Calculated properties

Q: What does rVV10 give for C4H11NO2 in P21/c (remark: without LO-TO splitting)?
A: The top zone-centre optical mode is 3376 cm⁻¹.